First-principles data

Calculations on ZnTe (F-43m) with 6.25% of the Zn atoms replaced by Cu (1.1×10²¹ cm⁻³) (neutral dopants in a periodic supercell, lattice constants fixed at the undoped r2SCAN+rVV10 values, without SOC) with TASK on r2SCAN geometries (remark: not checked against measurements) yield a L-valley energy relative to the conduction band minimum in the undoped host of 0.263 eV and a change with doping in the height of the L valley above the conduction band edge of -0.007 eV.